First-principles data

[r2SCAN] GeTaS2 (P63/mmc), wavelength: 633, thickness: 10: chroma √(a*² + b*²) = 10, α_sol (flat surface) = 52 %, visible light transmittance of a 10 nm thick film = 35 %, hyperbolic bandwidth = 0.19 eV
[anisotropic Eliashberg theory in PBEsol] NbMoCo (Fmmm): anisotropic Eliashberg T_c = 5.2 K